First-principles data

formula; symmetry; functional; ΔH_f [eV atom⁻¹]
Ag2 Cd1 Si1 Te4; I-4, no. 82; PET-OMat-S (machine-learned potential); -0.19